Ga3PAsSb (P3m1), on the lattice of In3PAsSb / PET-OMat-S (machine-learned potential) / arithmetic mean of the Voigt and Reuss shear moduli: 23.96 GPa / Hill-averaged Young's modulus: 48.94 GPa / elastic constant C11: 48.66 GPa / elastic constant C12: 2.95 GPa / elastic constant C13: -0.71 GPa / elastic constant C33: 52.97 GPa
LiNbSe3 (P4mm) / MACE-MPA-0 (machine-learned potential) / arithmetic mean of the Voigt and Reuss shear moduli: 8.00 GPa / Hill-averaged Young's modulus: 20.41 GPa / elastic constant C11: 49.73 GPa / elastic constant C12: 1.99 GPa / elastic constant C13: 9.47 GPa / elastic constant C33: 14.23 GPa